DFT results

EAM (force field) run on Au4Ni3 (I4/mmm) finished: softest optical mode frequency at q = 0 (negative if unstable) = 49.58 cm⁻¹
DFT (r2SCAN) run on BSi2As (I-42d), +1% biaxial strain in the (100) plane finished: softest optical mode frequency at q = 0 (negative if unstable) = 158.9 cm⁻¹
PET-MAD-S 1.6+D3(BJ) (machine-learned potential) run on Se (P21) (remark: doubtful) finished: softest optical mode frequency at q = 0 (negative if unstable) = 43.04 cm⁻¹
PET-OMat-S (machine-learned potential) run on LaZr2Ni (P4/mmm) finished: softest optical mode frequency at q = 0 (negative if unstable) = 55.96 cm⁻¹
DFT (r2SCAN) run on CsHO (Cmc21), (001) biaxial strain, ε = +1.5% finished: softest optical mode frequency at q = 0 (negative if unstable) = 50.05 cm⁻¹, one-third of the trace of the high-frequency dielectric tensor = 2.746, long-wavelength index of refraction (isotropic average) = 1.657
DFT (r2SCAN) run on Mg2OS (Pmmn), at 6 gigapascals finished: softest optical mode frequency at q = 0 (negative if unstable) = 132.8 cm⁻¹, Tr(κL)/3 at 300 K = 13.43 W/m-K, average lattice thermal conductivity of the isotopically pure crystal at 300 K = 14.05 W/m-K
SevenNet-l3i5 (machine-learned potential) run on MgNbCu4 (F-43m) finished: softest optical mode frequency at q = 0 (negative if unstable) = 75.34 cm⁻¹
SevenNet-l3i5 (machine-learned potential) run on scheelite calcium tungstate, -1.5% uniaxial deformation along [001] finished: softest optical mode frequency at q = 0 (negative if unstable) = 71.51 cm⁻¹